Computed values

YGaV₂O₈ [I-4] by DFT-r2SCAN => atomic volume 10.8 Å³ per atom